Computed values

Q: What does GGA-PBEsol give for a neutral P-on-Al antisite (next to 4 P) in InAl3P2As2 [P3m1] (32-atom cell, from the pure elements)?
A: The energy of formation is 2.52 eV.

Task: estimate the r2SCAN+SOC result for a neutral Au vacancy (site 4 of 4) in AuAgIn [P3m1] (48-atom cell, from the pure elements) (remark: doubtful: it includes the strain energy of another functional's geometry).
Answer: energy of formation 0.35 eV

Q: What does GGA-PBEsol give for a neutral Mg interstitial in MgPb$_{2}$SnTe$_{4}$ [P2/m, no. 10] (relative to the pure elements, supercell of 32 atoms) (remark: doubtful)?
A: The energy of formation is 0.83 eV.

Q: What does HSE give for a neutral S vacancy defect (site 2 of 2) in KNaLi$_{2}$S$_{2}$ [P4mm, no. 99] (relative to the pure elements, supercell of 24 atoms) (remark: doubtful: it includes the strain energy of another functional's geometry)?
A: The energy of formation is 4.84 eV.

Task: estimate the r²SCAN result for a v(W)× center in Nb₂WCrC₂ [P4mm, #99] (24-atom supercell, referenced to the pure elements).
Answer: energy of formation 3.09 eV

Q: What does PET-OMAD-S (machine-learned potential) give for a neutral Rh-on-La antisite in LaRhGa [P4/nmm, no. 129] (relative to the pure elements, supercell of 24 atoms)?
A: The energy of formation is 2.09 eV.

Task: estimate the DFT-LDA result for a neutral Sn-on-S antisite (next to 5 Pb) in Pb$_{3}$SnS$_{4}$ [Amm2, no. 38] (relative to the pure elements, supercell of 24 atoms) (remark: doubtful: it includes the strain energy of another functional's geometry).
Answer: energy of formation 3.05 eV

Q: What does r²SCAN give for a neutral Au-on-Mg antisite in Mg$_{2}$Y$_{3}$Au$_{3}$Zn [Cm, no. 8] (relative to the pure elements, supercell of 27 atoms)?
A: The energy of formation is -0.46 eV.

Q: What does BLYP+D3(BJ) give for a neutral Cd vacancy (site 1 of 2) in CdZn2O3 [Pm] (24-atom cell, from the pure elements) (remark: doubtful: it includes the strain energy of another functional's geometry)?
A: The energy of formation is 5.14 eV.

Q: What does r2SCAN+rVV10 give for a neutral In interstitial in ordered InSe$_{0.75}$S$_{0.25}$ [Imm2, no. 44] (relative to the pure elements, supercell of 32 atoms) (remark: doubtful: the cells may differ in a second way, such as a distortion that only some of them made, so their differences needn't come from the stated change)?
A: The energy of formation is 1.78 eV.

Q: What does r²SCAN give for a neutral Si vacancy defect in Sr$_{2}$IrCoSi$_{2}$ [P$\bar{4}$m2, no. 115] (relative to the pure elements, supercell of 24 atoms)?
A: The energy of formation is 3.42 eV.

Task: estimate the HSE result for a neutral Au-on-Sn antisite (site 1 of 3) in Au$_{4}$Ga$_{3}$Sn$_{3}$ [P3m1, no. 156] (relative to the pure elements, supercell of 40 atoms) (remark: doubtful: it includes the strain energy of another functional's geometry).
Answer: energy of formation 0.21 eV

Task: estimate the GGA-PBEsol result for a neutral Al-on-Mn antisite in MnPd$_{6}$Al [P4/mmm, no. 123] (relative to the pure elements, supercell of 32 atoms).
Answer: energy of formation -1.70 eV

Q: What does r²SCAN give for a neutral Ta vacancy defect (site 3 of 3) in TiTa$_{3}$NbC$_{5}$ [Cm, no. 8] (relative to the pure elements, supercell of 30 atoms)?
A: The energy of formation is 4.67 eV.

Q: What does r²SCAN give for a neutral In vacancy (next to 4 In and 8 Ti) in Ti5In3 [Cmmm] (32-atom cell, In-rich)?
A: The energy of formation is 2.10 eV.

Q: What does BEEF-vdW give for a neutral H interstitial in Ta$_{5}$MoN$_{6}$ [P31m, no. 157] (relative to the pure elements, supercell of 36 atoms) (remark: doubtful: it includes the strain energy of another functional's geometry)?
A: The energy of formation is 1.27 eV.

Q: What does HSE give for a neutral Rh-on-Zn antisite in Ca$_{2}$Rh$_{3}$Zn [R$\bar{3}$m, no. 166] (relative to the pure elements, supercell of 24 atoms) (remark: doubtful: it includes the strain energy of another functional's geometry)?
A: The energy of formation is 0.14 eV.

Q: What does r²SCAN give for a neutral Ru-on-Al antisite in Hf$_{6}$RuAl$_{2}$ [P$\bar{6}$2m, no. 189] (relative to the pure elements, supercell of 27 atoms)?
A: The energy of formation is 0.73 eV.

Q: What does rVV10 give for a neutral Se vacancy (site 3 of 8) in In6SSe8 [Cm] (45-atom cell, from the pure elements) (remark: doubtful: the cells may differ in a second way, such as a distortion that only some of them made, so their differences needn't come from the stated change)?
A: The energy of formation is 1.04 eV.

Task: estimate the r²SCAN result for a neutral Ga-on-In antisite (site 1 of 3) in In$_{3}$Ga$_{4}$PAs$_{6}$ [R3m, no. 160] (relative to the pure elements, supercell of 42 atoms).
Answer: energy of formation -0.33 eV

Task: estimate the HSE result for a neutral Hf-on-Mg antisite in MgHfPd$_{2}$ [P6$_{3}$/mmc, no. 194] (relative to the pure elements, supercell of 32 atoms) (remark: doubtful: it includes the strain energy of another functional's geometry).
Answer: energy of formation 0.47 eV

Q: What does GGA-PBEsol give for a neutral Ag-on-Sn antisite in ScAgSnS$_{4}$ [Imma, no. 74] (relative to the pure elements, supercell of 28 atoms)?
A: The energy of formation is 2.39 eV.

Q: What does r²SCAN give for a neutral Pd-on-Pt antisite (next to 8 Fe and 4 Pt) in Fe5Pt4Pd [C2/m] (30-atom cell, from the pure elements) (remark: doubtful: it includes the strain energy of another functional's geometry)?
A: The energy of formation is 0.36 eV.

Task: estimate the r²SCAN result for a neutral Au vacancy defect in AgAu$_{2}$InSb$_{2}$ [P$\bar{4}$m2, no. 115] (relative to the pure elements, supercell of 24 atoms).
Answer: energy of formation 0.42 eV